compound, symmetry, observed, method, result
Y₃RhIr₂ZnIn₂, "Amm2, No. 38", -, r²SCAN, density of states at the Fermi energy 0.66 per eV per atom
Ni2(m-dobdc) (C₈H₂Ni₂O₆), -, -, r²SCAN+rVV10, Ni 3d orbital occupancy per atom 8.3; VBM-referenced center of mass of the occupied Ni 3d partial DOS -1.99 eV; H 1s orbital occupancy per atom 0.7; VBM-referenced center of mass of the occupied H 1s partial DOS -5.84 eV; C 2p orbital occupancy per atom 2.4; VBM-referenced center of mass of the occupied C 2p partial DOS -5.41 eV
Ce₃Si₂S₈I, "C2/c, No. 15", "density = 4.201 g/cm³ (monoclinic, calculated from X-ray cell)", r²SCAN, crystal density 4.16 g/cm3
AcAmN₂, "R3̄m, No. 166", -, r²SCAN, modulus of the Am atomic spin moment with SO coupling 5.34 μ_B; modulus of the N atomic spin moment with SO coupling 0.23 μ_B; net μ_spin (SOC) 5.77 μB per formula unit
Ba₃Rh₄Si₁₆, "I4/mmm, No. 139", -, r²SCAN, interband ε2 at 0.5 eV 85; interband ε2 at 0.75 eV 60; interband ε2 at 1 eV 40; interband ε2 at 1.25 eV 24; interband ε2 at 1.5 eV 18; interband ε2 at 2 eV 17
K₂Zn₂Be₂Si₃O₁₁, "Imma, No. 74", -, r²SCAN, K 3p orbital occupancy per atom 6.0; VBM-referenced center of mass of the occupied K 3p partial DOS -11.37 eV; Zn 3d orbital occupancy per atom 9.9; VBM-referenced center of mass of the occupied Zn 3d partial DOS -4.27 eV; Si 3p orbital occupancy per atom 0.9; VBM-referenced center of mass of the occupied Si 3p partial DOS -4.26 eV
CaY₆S₈, "Fm3̄m, No. 225", -, r²SCAN, main component Vzz of the EFG tensor at Ca 0.00 ×10²¹ V/m²; main component Vzz of the EFG tensor at Y 0.87 ×10²¹ V/m²; (Vxx − Vyy)/Vzz at the Y site 0.16
PtIn8O8, Fm-3m, -, r²SCAN, O 2p orbital occupancy per atom 4.9; VBM-referenced center of mass of the occupied O 2p partial DOS -3.40 eV
CuC8H16S4I, I4, -, HSE06, calculated Eg^dir 3.97 eV; calculated SOC-corrected band gap 3.90 eV; calculated spin-orbit-corrected direct band-gap energy 3.96 eV
Sr₅Al₂Si₂N₈, "Pbcn, No. 60", -, r²SCAN shifted to the HSE06 gap, index of refraction along a at a wavelength of 589 nm 2.20; RI at 589 nm (along b) 2.25; nc(589 nm) 2.19
La₂FeAgC, "P4/mmm, No. 123", -, r²SCAN, average interband contribution to Im(ε) in the 800–2500 nm range 27
Ca₂LaMn₂O₇, "Cmcm, No. 63", -, r²SCAN+U, average volume per atom 12 Å³/atom
Cs₃WCl₂F₆, "C2/m, No. 12", -, r²SCAN+U, Cs 5p orbital occupancy per atom 6.0; VBM-referenced center of mass of the occupied Cs 5p partial DOS -6.89 eV; W 5d orbital occupancy per atom 2.9; VBM-referenced center of mass of the occupied W 5d partial DOS -5.72 eV; Cl 3p orbital occupancy per atom 5.8; VBM-referenced center of mass of the occupied Cl 3p partial DOS -0.91 eV
YMg₁₁Pd, "C2/m, No. 12", -, r²SCAN, lightness (L*) 87; a* value 0.00; b* -3; CIELAB chroma C* 3
C₁₃H₁₉N₃O₅, "P2₁, No. 4", -, r²SCAN+rVV10, energy above the convex hull 123 meV per atom; energy of cohesion 4.72 eV/atom; crystal density 1.49 g/cm3
RhPt₄Cu₄, "I4/mmm, No. 139", -, r²SCAN, average Bader volume per Rh atom 14.0 Å3; average Bader volume per Pt atom 16.4 Å3; average Bader volume per Cu atom 10.8 Å3
IrPtIn₂, "P4/mmm, No. 123", -, r²SCAN, unscreened intraband plasma energy 6.25 eV; lowest of the three principal unscreened plasma energies 5.52 eV; lowest volume plasmon energy Ep 14.64 eV; opaque-surface solar absorptance α_sol 42 %; T_vis of a 10 nm film 31 %; width of the energy range where the principal components of Re ε differ in sign 0.00 eV
SrGa₂I₆, "R3, No. 146", -, r²SCAN+rVV10, electron effective mass m* 1.40 m_e
SbTeSe₃, "P2₁/m, No. 11", -, r²SCAN+rVV10, centre of gravity of the occupied Te 5p states with respect to the Fermi energy -3.63 eV; Se 4p orbital occupancy per atom 4.4; centre of gravity of the occupied Se 4p states with respect to the Fermi energy -3.03 eV
Cs2TiCl6, Fm-3m, -, r²SCAN+rVV10, band-gap shift per unit pressure -28.8 meV/GPa; calculated bandgap volume deformation potential αV 0.46 eV; calculated aV (lowest direct gap) 0.41 eV; bulk modulus −V(∂P/∂V) 16.0 GPa
NdTiGe, "P4/nmm, No. 129", -, r²SCAN, volume-normalised absorption cross-section of a small spherical particle in water over 400–700 nm 15 μm²/μm³; volume-normalised absorption cross-section of a small spherical particle in water over 700–1350 nm 5.5 μm²/μm³
scheelite-type RbTcO4, I41/a, -, HSE06, calculated energy gap 4.9 eV
Bi₂PoSe₂, "R3m, No. 160", -, r²SCAN+rVV10 shifted to the HSE06 gap, refractive index in the long-wavelength limit 4.73; electronic contribution to the dielectric constant 22.3; refractive index n (λ = 589 nm) 6.40; long-wavelength Δn 0.277; birefringence at a wavelength of 589 nm 0.501; threshold energy for direct absorption of 1 per micrometer 0.89 eV
GdFe₂B₂, "I4/mmm, No. 139", -, r²SCAN, bulk elastic modulus 139 GPa